## TaN(001)/a-HfO2/TaN(001) MIM structure with 4.8 added oxygen atoms per nm², O atom (bonded to 1 Ta at 1.99 Å and 2 Hf at 2.11 to 2.34 Å; 2.6 Å from the defect's centre; 1.9 Å into the amorphous HfO2 from the electrode's outer plane) at O on N's site (0.9 Å outside the electrode's outer plane) in a stack
PBEsol ΔSCF on r2SCAN geometries results
remark: atoms' shifts narrowly missed their lab check; one small model of the interface; the stack has a lower, rebuilt form
O 1s core-level shift (CLS) referenced to the same atom in the defect-free cell: -0.13 eV
O 1s core-level shift in the initial-state approximation, with respect to the same atom in the absence of the defect: -0.29 eV
final-state contribution to the O 1s core-level shift relative to the same atom without the defect: 0.16 eV

## (NH2 + H)/AlN(10-10) (one Al-NH2 bond per top Al, one N-H bond per top N), O atom (bonded to Mo; accepting an H bond from N; one of 2 alike) of intact adsorbed MoO2Cl2, coverage 1.08 per nm²
HSE06 ΔSCF on r2SCAN+rVV10 geometries results
remark: not checked against measurements; less sure, as electrons probably drifted into a level that the hole pulls down
O 1s binding energy shift relative to O bonded to Mo in gas-phase MoO2Cl2: -3.69 eV

## La2O3(0001) (hexagonal, hydroxylated, 10.0 OH/nm²), surface O atom (bonded to 2 La, and to Hf of the adsorbate; accepting an H bond from O; 0.1 Å above the adsorbate-free surface's top heavy atom) beside the adsorbed product of the step O-H* + O-Hf(C5H5)(NMe2)2* → (O)2Hf(C5H5)(NMe2)* + HNMe2 (earlier: HfCp(NMe2)3 binds at O-H and loses NMe2 as HNMe2), coverage 0.83 per nm²
r2SCAN ΔSCF on r2SCAN+rVV10 geometries results
remark: its lab check passed, but had no case like this; one of several forms of this termination; the surface is metastable, as it has a lower form; the substrate's O line converged slowly; the product may have lower forms; a little less sure, as it converged slowly
O 1s binding energy shift relative to the substrate peak: 1.02 eV
O 1s core-level shift from the substrate line (final-state part only): 0.31 eV

## 0.25 ML O(fcc)/Pt(111)-(2×2), O atom (in C2H3O; bonded to C, and to Pt of the surface) of reacted acetic acid (split into C2H3O (on O and Pt) and OH (on Pt)), coverage 0.94 per nm²
r2SCAN ΔSCF on r2SCAN+rVV10 geometries results
remark: not checked against measurements; other products may be lower
ΔBE(O 1s) vs. O bonded to C in AcOH(g) (adsorbate-free surface work function Φ added): -1.49 eV
O 1s BE shift, initial-state part (adsorbate-free surface WF added, reference: O bonded to C in gas-phase AcOH): 2.05 eV
electronic relaxation part of the work-function-corrected oxygen 1s XPS shift vs. O attached to C in AcOH vapour (Φ of the adsorbate-free surface added): -3.54 eV

## amorphous In-Ga-Zn oxide (In:Ga:Zn = 2:3:1), O atom (of a hydroxyl; neighbours Ga at 1.85 Å (which has 4 O), Zn at 2.11 Å (5 O); H at 0.980 Å; 0.98 Å from the defect) at interstitial H (charge -1; as a hydroxyl; nearest metals Ga at 2.3 Å, Zn at 2.5 Å, Zn at 2.8 Å, Ga at 2.9 Å and In at 2.9 Å)
LAK ΔSCF on r2SCAN geometries results
remark: a learned potential made the glass; it may ionize in a larger cell; metals trap two of the electrons, and in HSE06 such forms are almost never as stable as charge +1; without the cell's charged background, about 0.2 eV higher per unit of positive charge
O 1s binding energy relative to the average for oxygen in the defect-free film: 1.31 eV

## amorphous Ga-Zn-O with Ga:Zn = 2:1, O atom (neighbours Ga at 1.92 Å (which has 4 O), Zn at 1.95 Å (3 O), Zn at 2.00 Å (4 O), Ga at 2.12 Å (5 O); 2.38 Å from the defect) at an O vacancy holding two H (charge 0; as two H on metals; the missing O was bonded to 2 Ga and 1 Zn; nearest metals Ga at 2.0 Å, Zn at 2.0 Å, Ga at 2.3 Å, Ga at 3.2 Å and Ga at 3.2 Å)
r2SCAN ΔSCF results
remark: not checked against measurements; a learned potential made the glass
O 1s binding energy relative to the average for oxygen in the defect-free film: 0.48 eV

## amorphous Al2O3 on amorphous In3GaZn2O8, O atom (bonded to 1 Ga at 1.91 Å, 1 Zn at 1.94 Å and 1 In at 2.24 Å; 3.0 Å from the defect's centre; 2.6 Å into the amorphous In3GaZn2O8 from the interface) at an O vacancy with added N (charge +1; 0.1 Å into the amorphous In3GaZn2O8 from the interface) in a stack
HSE06 ΔSCF results
remark: atoms' shifts narrowly missed their lab check; one small model of the interface
O 1s core-level shift (CLS) referenced to the same atom in the defect-free cell: 0.23 eV

## amorphous HfO2 on amorphous InGa3Zn2O8, O atom (bonded to 2 Ga at 1.81 to 1.89 Å and 1 Zn at 1.92 Å; 3.8 Å from the defect's centre; 5.7 Å into the amorphous InGa3Zn2O8 from the other interface) at an O vacancy with added 2 H (charge +2; 5.9 Å into the amorphous InGa3Zn2O8 from the interface) in a stack
r2SCAN ΔSCF on HSE06 geometries results
remark: atoms' shifts narrowly missed their lab check; one small model of the interface; includes a wider rearrangement of the stack; atoms move off their sites; the passivant doesn't stay bonded at the defect
core-level shift (CLS) of O 1s from its mean binding energy inside the pristine (defect-free) amorphous InGa3Zn2O8: -0.46 eV

## amorphous In-Ga oxide (In:Ga = 1:5), O atom (neighbours Ga at 1.90 Å (which has 5 O), Ga at 1.91 Å (4 O), Ga at 1.92 Å (3 O); 2.62 Å from the defect) at an O vacancy holding one H (charge +1; as H on metal; the missing O was bonded to 1 In and 2 Ga; nearest metals Ga at 1.8 Å, In at 2.3 Å, Ga at 3.0 Å, Ga at 3.6 Å and Ga at 3.7 Å)
r2SCAN ΔSCF results
remark: not checked against measurements; a learned potential made the glass; includes a lasting rearrangement of the glass; without the cell's charged background, about 0.2 eV higher per unit of positive charge
O 1s binding energy relative to the average for oxygen in the defect-free film: 0.22 eV

## a-HfO2/1L-WSe2 heterostructure, O atom (bonded to 4 Hf at 2.05 to 2.76 Å; 4.0 Å from the defect's centre; 3.9 Å into the amorphous HfO2 from the other interface) at interstitial H (charge -1; 6.6 Å into the amorphous HfO2 from the interface) in a stack
PBEsol ΔSCF on HSE06+D3(BJ) geometries results
remark: atoms' shifts narrowly missed their lab check; one small model of the interface; includes a wider rearrangement of the stack
O 1s core-level shift (CLS) referenced to the same atom in the defect-free cell: -0.08 eV
O 1s core-level shift in the initial-state approximation, with respect to the same atom in the absence of the defect: -0.10 eV
final-state contribution to the O 1s core-level shift relative to the same atom without the defect: 0.02 eV

## a-InGaZnO (In:Ga:Zn = 2:1:1), O atom (of those within 4 Å) whose 1s level changes most at an O vacancy (charge +2)
HSE06 ΔSCF on r2SCAN geometries results
remark: not checked against measurements; a learned potential made the glass; without the cell's charged background, about 0.2 eV higher per unit of positive charge; some sites aren't minima in HSE06; some sites include a lasting rearrangement of the glass
mean O 1s core-level binding-energy shift over 34 sites (relative to the O mean in the defect-free film): 0.41 eV
O 1s binding energy minus its mean over O atoms in the defect-free film, lowest of 34 sites: -1.04 eV
O 1s chemical shift with respect to the average O 1s binding energy in the defect-free film, highest of 34 sites: 1.16 eV
chemical shift of the O 1s binding energy with respect to its average in the defect-free film, averaged over the 4 O atoms bound to 2 In and 1 Ga: 0.40 eV
O 1s XPS binding-energy shift from the element's average in the defect-free film (mean over the 4 sites with a bonding environment of 2 In, 1 Ga and 1 Zn): 0.61 eV

## Al2O3 on SiO2 (both amorphous), O atom (bonded to 3 Al at 1.74 to 1.91 Å; 3.6 Å from the defect's centre; 1.5 Å into the amorphous Al2O3 from the interface) at an O vacancy with added 2 F (charge 0; 0.2 Å into the amorphous Al2O3 from the interface) in a stack
HSE06 ΔSCF results
remark: atoms' shifts narrowly missed their lab check; one small model of the interface
O 1s core-level shift (CLS) referenced to the same atom in the defect-free cell: -0.40 eV

## amorphous Ga-Zn-O with Ga:Zn = 5:1, O atom (neighbours Ga at 1.87 Å (which has 5 O), Ga at 1.95 Å (6 O), Ga at 1.98 Å (5 O), Ga at 2.34 Å (4 O); 3.74 Å from the defect) at an O vacancy (charge 0; the missing O was bonded to 3 Ga; nearest metals Ga at 1.5 Å, Ga at 1.6 Å, Ga at 2.2 Å, Ga at 3.1 Å and Zn at 3.5 Å)
LAK ΔSCF on r2SCAN geometries results
remark: not checked against measurements; a learned potential made the glass
O 1s binding energy relative to the average for oxygen in the defect-free film: -0.22 eV

## a-InGaZnO (In:Ga:Zn = 5:1:6), random atom, defect-free
r2SCAN ΔSCF results
remark: not checked against measurements; a learned potential made the glass
mean O 1s core-level binding-energy shift over 56 sites (relative to the O mean in the defect-free film): -0.03 eV
O 1s binding energy minus its mean over O atoms in the defect-free film, lowest of 56 sites: -0.73 eV
O 1s chemical shift with respect to the average O 1s binding energy in the defect-free film, highest of 56 sites: 0.93 eV
dispersion (1 s.d.) of oxygen 1s core-level shifts among 56 sites: 0.30 eV
chemical shift of the O 1s binding energy with respect to its average in the defect-free film, averaged over the 3 O atoms bound to 2 In and 1 Zn: -0.39 eV
chemical shift of the O 1s binding energy with respect to its average in the defect-free film, averaged over the 11 O atoms bound to 2 In and 2 Zn: -0.03 eV

## HfSiO4 (I41/amd), La on Hf's site next to Si on Hf's site, charge -1, atom: O with 1 Si at 1.60 Å and 1 Hf at 2.11 Å, 2.7 Å from the defect
HSE06 ΔSCF on r2SCAN geometries results
remark: such values missed their lab check
O 1s core-level shift relative to the perfect crystal: -1.41 eV

## amorphous In-Zn oxide (In:Zn = 5:1), O atom (neighbours Zn at 2.11 Å (which has 5 O), Zn at 2.16 Å (4 O), In at 2.17 Å (5 O), In at 2.18 Å (3 O); 2.62 Å from the defect) at an O vacancy (charge 0; the missing O was bonded to 2 In and 1 Zn; nearest metals In at 1.2 Å, In at 2.1 Å, Zn at 2.2 Å, Zn at 3.1 Å and In at 3.4 Å)
r2SCAN ΔSCF results
remark: not checked against measurements; a learned potential made the glass
O 1s binding energy relative to the average for oxygen in the defect-free film: -0.26 eV